Crystal & Space group & Case & Functional & Nearest H–Mo separation [angstrom] \\
\hline
cubic molybdenum & Im-3m & pair of substitutional silicon (replacing molybdenum) and interstitial hydrogen atoms, 108-site supercell, 2.89 Å apart, sharing 2 host neighbours, H beside 4 Mo & DFT (r2SCAN) & 1.83 \\